Crystal; Case; Functional; Rh charge in Knizia's intrinsic atomic orbital scheme [e]; Total IAO charge on the glycinate ligand [e]; Average H2O ligand charge (IAO) [e]; Intrinsic atomic orbital (IAO) charge of the most positive hydrogen [e]
Rh(C₂H₄NO₂)(H₂O)₄²⁺ (aq); "octahedral, singlet, ligand bound by 1 amine N and 1 carboxyl O; ligand, in any protonation state: glycinate"; ωB97M-V/SMD//B3LYP-D4 with no outer waters; 1.35; -0.23; 0.22; 0.453